We ran r2SCAN+rVV10 on the etch step (*Ge)2(*SiH)Ge• + HCl(g) → (*Ge)2(*SiH)GeCl + H(g) (the dangling bond taking Cl from HCl) on H-terminated Si₀.₅Ge₀.₅(100)-(2×1) with one H per dimer atom (1.22 nm² surface cell) (remark: its k-points omit Γ, so the gap may be too wide; one random arrangement of the alloy) and found that its lowest unoccupied level of the slab (after the step, with any gaseous product gone, relative to vacuum) is -3.72 eV.

When the reaction O-AlMe2* + glycol → O-AlMe(OCH2CH2OH)* + CH4 (co-reactant's ligand exchange; following O-H* + AlMe3 → O-AlMe2* + CH4; the grafted Al is bonded to one O and one OH of the surface) on α-cristobalite SiO₂(101) surface with 4.9 single silanol groups/nm² (1.63 nm² supercell) is calculated with HSE06-D3(BJ)//r2SCAN+rVV10, the lowest unoccupied level of the slab (after the step, with any gaseous product gone, relative to vacuum) is -1.05 eV.

When the etch step (*Ge)2(*GeH)Ge• + CF4(g) → (*Ge)2(*GeH)GeF + CF3(g) (the dangling bond taking F from CF4) on Ge(100)-(2×1), with one H on each dimer atom (1.28 nm² cell) is calculated with r2SCAN+rVV10 (remark: its k-points omit Γ, so the gap may be too wide), the lowest unoccupied level of the slab (after the step, with any gaseous product gone, relative to vacuum) is -3.83 eV.

When the reaction Si-H* + Al(NMe2)3 → Si-Al(NMe2)2* + HNMe2 (ligand exchange on a hydrogen-ended surface) on Si(100)-(2×1), with one H on each dimer atom (1.18 nm² cell) is calculated with r2SCAN+rVV10 (remark: its k-points omit Γ, so the gap may be too wide), the lowest unoccupied level of the slab (after the step, with any gaseous product gone, relative to vacuum) is -3.19 eV.